DFT results

We ran PBEsol on CuAgHgSiS4 in I-4 and found that its volume per atom is 20 Å³ per atom.
We ran HSE12s on Pd2CuIn in P4/mmm and found that its mean density of states in a window of roughly ±0.4 eV centred on E_F is 0.211 states/eV per atom.
When the (110) surface of ZrPbO4 in I41md (9.8 Å film) is calculated with TASK, the EA is 5.7 eV.
When a (100)-oriented TiVO4 surface in Pmma (7.6 Å film) is calculated with LDA, the total magnetic moment per atom is 0.1 μ_B/atom.
When CsScGeBr6 in P312 is calculated with HSE06, the calculated energy gap is 3.9 eV.
When the (100) facet of chromium diphosphide (CrP2) in C2/m (14.1 Å film) is calculated with r²SCAN, the average nearest-neighbor distance ⟨d_NN⟩ is 2.301 Å, the slab thickness between the outermost nuclei is 12.45 Å and the shortest nearest-neighbor distance is 2.184 Å.
We ran HSE06 on a (11-20)-oriented NbW4Mo surface in P3m1 (9.0 Å film) and found that its work function is 4.7 eV.
We ran HSE06 on a Ru_Zn[0] center in RuZnSn4 in I4/mcm (24-atom cell, from the pure elements) (remark: doubtful: it includes the strain energy of another functional's geometry) and found that its formation energy E_f is 0.3 eV.
We ran r²SCAN+D3(BJ) on Cl substituting for Te (next to 4 Te and 2 Zr) in ZrTe5 in Cmcm (1 in 30) and found that its calculated energy separation between the highest filled and lowest empty states is 0.000 eV.
When a Zr_Ti center in TiRh5 in Cmmm (1 in 6) is calculated with PBEsol, the mean density of states in a window of roughly ±0.4 eV centred on E_F is 1.032 states/eV per atom.
When a (111)-oriented NiCd3 surface in Pm-3m (4.7 Å film) is calculated with BLYP (remark: doubtful: it includes the strain energy of another functional's geometry), the surface energy is 0.3 J/m^2.
When a (111) film of AuGa2 (about 10 Å thick, with Sb for the outermost Ga) is calculated with LDA, the calculated energy gap is 0.0 eV.